Simulation summary

Calculations on Fe2Ni3Cu in P4/mmm with OFR2 yield a calculated electronic band gap of 0.00 eV.

With HSE, we obtain for FePt3 in I4/mmm (+0.75% biaxial strain in the (001) plane) a calculated electronic band gap of 0.00 eV.